{"formula": "clean (001) face of TiSi2 in the C54 structure", "case": "surface Ti atom (bonded to 8 Si, and to N of the adsorbate; 0.1 Å above the adsorbate-free surface's top heavy atom) beside reacted HfCp(NMe2)3 (split into C6H18HfN3 (on Si and Ti) and C5H5 (on Ti)), adsorbate coverage of 0.64 per nm²", "xc": "r2SCAN on r2SCAN+rVV10 geometries", "remark": "the thin slab distorts; the surface is metastable, as it has a lower form; other products may be lower", "Bader atomic charge q(Ti) in the electronic ground state [e]": 1.37, "atoms-in-molecules (AIM) charge on Ti with the core vacancy present and its charge counted [e]": 0.97}
{"formula": "single Ti impurity atom in fluorosilicate glass (FSG) (SiOF) with 7% F", "case": "charge state q = 0, arithmetic mean over cells", "xc": "DFT (r2SCAN)", "remark": "the glass is a bond-switching model; charge or spin leaves the guest in some cells", "Bader charge on the titanium (Ti) atom at the migration transition state [e]": 1.57, "M_tot (migration transition state) [μB]": 2, "first-neighbor distance of Ti at the saddle point for migration [angstrom]": 1.83, "host strain energy at the saddle point of the hop [eV]": 9.65}
{"formula": "ordered Hf0.5Zr0.5O2", "sg": "Pc", "case": "Y incorporated on the Hf sublattice next to Ti incorporated on the Hf sublattice, polar orthorhombic phase, Hf and Zr in alternate (001) planes, charge -1, atom: Ti with 7 O at 1.82 to 2.50 Å, part of the defect", "xc": "DFT (r2SCAN)", "ground-state q_Bader(Ti) [e]": 2.31}
{"formula": "hydroxylated anatase TiO2(001), with 4.7 terminal OH per nm²", "case": "surface Ti atom (bonded to 6 O; 1.5 Å below the adsorbate-free surface's top heavy atom) beside the adsorbed product of the step O-H* + Ti(OMe)4 → O-Ti(OMe)3* + MeOH, coverage 0.78 per nm²", "xc": "r2SCAN on r2SCAN+rVV10 geometries", "remark": "the real surface's full reconstruction is left out; the product may have lower forms", "Bader atomic charge q(Ti) in the electronic ground state [e]": 2.32}
{"formula": "baddeleyite (ZrO2)", "case": "Y incorporated on the Zr sublattice next to Ti incorporated on the Zr sublattice, charge -1, atom: Ti with 7 O at 1.82 to 2.54 Å, part of the defect", "xc": "DFT (r2SCAN)", "ground-state q_Bader(Ti) [e]": 2.31}
{"formula": "pristine TiN(100)", "case": "surface Ti atom (bonded to 5 N, and to C of the adsorbate; level with the adsorbate-free surface's top heavy atom) beside the adsorbed product of the step CoCp(CO)2 → Co(C5H5)(CO)* + CO*, adsorbate coverage of 0.86 per nm²", "xc": "r2SCAN on r2SCAN+rVV10 geometries", "remark": "the product may have lower forms", "Bader atomic charge q(Ti) in the electronic ground state [e]": 1.82, "atoms-in-molecules (AIM) charge on Ti with the core vacancy present and its charge counted [e]": 1.45}
{"formula": "pristine GaAs(110)", "case": "Ti atom (in Cl3Ti; bonded to 3 Cl, and to As of the surface) of the adsorbed product of the step TiCl4 → TiCl3* + Cl*, adsorbate coverage of 0.74 per nm²", "xc": "r2SCAN on r2SCAN+rVV10 geometries", "remark": "the product may have lower forms", "Bader atomic charge q(Ti) in the electronic ground state [e]": 1.81}
{"formula": "additional titanium atom in the amorphous Ni55W45 matrix", "case": "largest-void insertion with ionic relaxation, mean of the per-site values", "xc": "DFT (r2SCAN)", "remark": "a learned potential made the glass", "Bader partial charge of titanium at rest, not at the saddle point [e]": 1.36, "Bader atomic volume of Ti in the relaxed resting position [Å³]": 9.5, "magnetic moment of Ti at rest [μB]": 0, "relaxed NN distance around Ti [angstrom]": 2.43}
{"formula": "monoclinic HfO2(001) between TiN(111) electrodes", "case": "Ti atom (bonded to 3 N at 2.00 to 2.14 Å and 3 O at 2.03 to 2.17 Å; bonded to the added O; in the electrode's outer plane) at interstitial O (0.9 Å outside the electrode's outer plane) in a stack", "xc": "DFT (r2SCAN)", "remark": "one small model of the interface", "net atomic charge of Ti from Bader analysis of the ground state [e]": 1.83}